DFT results

When RuCu5 in No. 123 is calculated with BLYP (remark: doubtful: it includes the strain energy of another functional's geometry), the heat of formation is 0.2 eV/atom.
We ran rSCAN on PdNiIn2Bi in No. 156 (remark: doubtful: it includes the strain energy of another functional's geometry) and found that its heat of formation is -0.2 eV/atom.